Computed values

triclinic Zn6S2Te3Se [P1, triclinic] by HSE06 (remark: doubtful: it includes the strain energy of another functional's geometry) => energy of mixing from Zn3SSe2 and Zn3STe2 in the Cc structure 7.666 meV/atom